Relaxed structures from a DFT study of these cases:
- a Ga dangling bond (backed by three N) with added NH2 near the interface of Si3N4 on the polar faces of GaN
- a Ga dangling bond (backed by three N) near the interface of Si3N4 on the polar faces of GaN

They can include metastable forms and reference structures, such as a clean host or a free molecule. Learned potentials proposed many of the starting structures, and made any amorphous part.

A periodic cell (Ga75H22N147Si50), relaxed in HSE06:
294
Lattice="11.4786 0 0 -0.4415 11.4701 0 -0.2932 -0.2245 23.9293" pbc="T T T"
H 7.247 10.302 0.021
N 10.163 1.232 0.445
N 0.03 6.631 0.54
N 9.186 4.405 0.684
N 6.997 1.967 0.815
N 3.841 2.715 0.838
N 0.763 3.568 0.837
N 6.136 4.983 0.762
N 2.169 8.859 0.833
N 10.541 9.638 0.786
N 4.307 11.088 0.778
N 1.689 0.434 0.859
N 3.058 5.778 0.88
N 8.309 7.359 0.927
N 5.268 8.08 0.895
N 7.42 10.403 1.008
Ga 8.742 2.502 1.251
Ga 10.137 7.843 1.349
Ga 9.234 10.973 1.315
Ga 6.533 0.271 1.446
Ga 0.406 1.682 1.358
Ga 5.694 3.175 1.405
Ga 10.952 4.878 1.413
Ga 4.757 6.263 1.411
Ga 1.783 7.031 1.361
Ga 0.843 10.184 1.389
Ga 3.38 0.903 1.451
Ga 2.585 4.085 1.462
Ga 7.85 5.564 1.455
Ga 3.92 9.338 1.491
Ga 7.002 8.616 1.558
N 0.358 1.745 3.336
N 8.803 2.509 3.267
N 10.97 4.837 3.334
N 1.693 7.092 3.347
N 10.11 7.849 3.311
N 9.224 10.941 3.295
N 6.538 0.197 3.399
N 3.48 0.95 3.402
N 5.658 3.265 3.366
N 2.573 4.004 3.405
N 7.88 5.553 3.376
N 4.82 6.319 3.381
N 3.914 9.365 3.41
N 0.818 10.125 3.362
N 7.008 8.614 3.461
Ga 7.018 1.999 3.948
Ga 1.686 0.454 3.978
Ga 10.094 1.24 3.987
Ga 3.906 2.738 4.021
Ga 0.805 3.514 3.991
Ga 9.215 4.271 3.978
Ga 6.107 5.033 4.014
Ga 3.028 5.81 3.972
Ga -0.049 6.604 4.013
Ga 8.356 7.337 4.014
Ga 2.125 8.863 4.015
Ga 10.533 9.649 3.972
Ga 7.461 10.428 4.002
Ga 5.235 8.084 4.052
Ga 4.349 11.159 4.05
N 7.016 1.991 5.92
N 0.811 3.516 5.946
N 9.22 4.278 5.93
N 3.027 5.812 5.938
N 10.532 9.649 5.931
N 1.692 0.461 5.954
N 10.096 1.226 5.95
N 3.909 2.749 5.972
N 6.122 5.038 5.955
N -0.062 6.586 5.96
N 8.35 7.347 5.955
N 5.234 8.096 5.985
N 2.134 8.876 5.962
N 7.462 10.415 5.953
N 4.35 11.161 5.994
Ga 6.571 0.213 6.584
Ga 3.453 0.97 6.606
Ga 0.382 1.737 6.609
Ga 8.768 2.496 6.581
Ga 5.685 3.248 6.578
Ga 2.58 4.032 6.584
Ga 10.983 4.793 6.586
Ga 7.89 5.557 6.56
Ga 4.789 6.302 6.593
Ga 1.716 7.088 6.588
Ga 10.108 7.881 6.598
Ga 7.01 8.627 6.571
Ga 3.9 9.368 6.597
Ga 0.813 10.151 6.606
Ga 9.222 10.914 6.605
N 6.566 0.198 8.543
N 8.765 2.5 8.535
N 5.685 3.244 8.527
N 2.579 4.032 8.541
N 10.996 4.797 8.538
N 7.889 5.57 8.497
N 4.793 6.29 8.541
N 1.721 7.093 8.532
N 10.115 7.908 8.549
N 7.003 8.629 8.515
N 3.898 9.351 8.534
N 3.457 0.973 8.565
N 0.389 1.736 8.581
N 0.82 10.146 8.576
N 9.224 10.912 8.566
Ga 9.211 4.303 9.126
Ga -0.049 6.606 9.138
Ga 8.341 7.358 9.12
Ga 5.243 8.082 9.134
Ga 4.342 11.134 9.131
Ga 1.702 0.444 9.238
Ga 10.09 1.231 9.191
Ga 7 1.98 9.187
Ga 3.912 2.775 9.175
Ga 0.838 3.522 9.226
Ga 6.138 5.023 9.151
Ga 3.018 5.808 9.195
Ga 2.141 8.864 9.212
Ga 7.454 10.398 9.183
Ga 10.551 9.682 9.281
N 8.353 7.38 11.035
N 10.072 1.244 11.134
N 3.914 2.793 11.125
N 9.206 4.34 11.051
N 6.152 4.994 11.099
N 3.008 5.813 11.145
N -0.054 6.64 11.059
N 5.254 8.045 11.071
N 7.444 10.389 11.149
N 4.309 11.077 11.061
N 1.723 0.429 11.216
N 6.997 1.957 11.156
N 0.835 3.535 11.223
N 2.154 8.842 11.174
N 10.562 9.748 11.319
Ga 6.493 0.143 11.718
Ga 3.523 0.974 11.65
Ga 8.779 2.564 11.701
Ga 10.965 4.871 11.653
Ga 7.881 5.626 11.714
Ga 4.806 6.251 11.706
Ga 10.095 7.9 11.736
Ga 7.005 8.585 11.708
Ga 3.945 9.278 11.738
Ga 0.364 1.717 11.825
Ga 5.685 3.233 11.782
Ga 1.677 7.064 11.818
Ga 2.605 4.064 11.906
Ga 9.129 11.006 11.877
Ga 0.934 10.115 11.987
H 0.282 1.512 13.373
N 6.089 -0.101 13.534
N 8.956 2.946 13.55
N 3.773 1.155 13.569
N 10.805 5.197 13.589
N 8.091 5.766 13.627
N 4.987 6.087 13.605
N 9.993 7.812 13.632
N 6.977 8.252 13.592
N 1.395 7.154 13.742
N 4.06 8.669 13.737
H 3.223 1.967 13.841
N 5.575 3.148 13.841
N 2.945 4.204 13.807
N 9.007 -0.008 13.938
H 3.298 0.331 13.933
H -0.011 4.533 14.015
N 1.595 9.852 13.973
H 6.538 3.362 14.107
Si 9.158 4.565 14.077
H 4.3 9.6 14.108
Si 8.397 7.405 14.152
Si 5.489 7.589 14.196
Si -0.221 6.835 14.269
Si 4.559 4.619 14.352
Si 5.418 1.245 14.473
H 0.441 2.652 14.469
Si 2.394 8.348 14.486
H 9.301 10.971 14.488
Si 6.929 11.182 14.629
Si 8.788 1.712 14.713
N 7.191 1.365 15.226
N 0.542 3.388 15.169
Si 2.165 3.895 15.3
Si 0.886 10.588 15.283
N 1.511 0.794 15.554
N 9.199 4.322 15.744
N 10.666 10.63 15.694
N 10.073 1.825 15.912
N 3.337 2.715 15.9
N 5.69 7.633 15.907
N 8.464 7.847 15.859
N 6.582 10.166 15.94
N 4.63 0.409 15.965
N -0.395 6.779 16.018
N 4.688 4.805 16.087
Si 10.597 3.445 16.177
N 2.809 8.043 16.173
Si -0.127 0.793 16.295
Si 3.01 1.149 16.361
H 9.038 5.108 16.356
N 1.943 5.246 16.413
Si 7.032 8.581 16.439
Si 9.799 7.575 16.902
Si 4.378 7.914 16.909
N 1.285 10.012 16.914
Si 5.266 10.846 16.941
H 6.366 1.996 17.027
Si 4.53 3.322 16.995
Si 3.442 5.377 17.21
Si 0.481 5.74 17.16
Si -0.368 10.187 17.316
N 11.056 4.202 17.617
Si 2.516 9.151 17.611
N 4.254 9.546 17.559
N 5.684 2.327 17.717
H 6.806 6.043 17.848
N 10.297 8.902 17.947
N -0.159 0.303 18.015
N 2.562 1.344 17.985
N 9.396 6.423 18.093
N 4.06 6.682 18.103
N 6.853 0.105 18.185
N 3.502 3.995 18.22
N 7.085 8.753 18.157
H 2.001 0.619 18.402
N 0.599 6.737 18.591
H 8.741 2.133 18.675
Si 7.927 5.984 18.801
Si 7.37 10.345 18.883
Si 2.668 2.734 18.966
N 9.644 2.199 19.134
Si 10.058 3.881 19.058
Si 5.915 1.265 19.151
N 8.353 4.419 19.341
N 2.106 8.835 19.343
Si 10.358 0.675 19.434
Si 10.563 6.506 19.378
N 8.975 10.659 19.513
Si 10.106 9.287 19.647
Si 6.498 8.112 19.72
Si 4.272 6.267 19.826
Si 1.599 7.256 19.942
N 4.978 -0.068 19.957
N 1.287 3.027 19.98
N 10.925 4.972 20.082
N 3.797 2.297 20.154
N 5.426 4.897 20.184
N 2.559 5.852 20.275
N 7.496 6.849 20.253
N 9.893 7.764 20.324
N 4.892 7.913 20.274
N 6.636 9.74 20.319
N 6.393 2.474 20.362
Si 7.108 4.04 20.438
N 2.137 0.309 20.526
Si 1.118 4.654 20.62
N -0.027 9.881 20.593
Si 1.719 10.053 20.585
Si 3.773 0.728 20.807
Si 4.896 3.358 20.766
Si 4.783 9.733 20.801
N 10.989 0.926 21.147
Si 1.13 1.594 21.064
H -0.384 10.694 21.108
Si 8.688 7.363 21.472
H 0.148 8.215 21.501
N 0.693 7.356 21.553
N 3.144 9.879 21.672
Si 7.263 10.083 21.915
N 8.37 0.271 22.156
N 7.365 4.293 22.175
N 0.769 4.826 22.327
N 8.198 8.733 22.324
N 4.524 3.628 22.424
N 9.542 6.02 22.365
N 5.533 10.141 22.401
H 7.568 0.811 22.494
N 4.076 0.931 22.482
Si 9.807 1.251 22.509
N 1.676 2.299 22.545
N 10.122 3.026 22.527
H 5.495 6.114 22.565
Si -0.172 6.231 22.646
Si 8.97 4.389 22.838
Si 5.791 4.717 22.941
Si 3.43 2.401 23.046
Si 0.378 3.348 23.045
Si 4.057 10.822 22.957
H 1.933 8.636 23.742
H 10.178 9.396 23.697
H 7.966 7.294 23.847
H 5.016 7.91 23.807
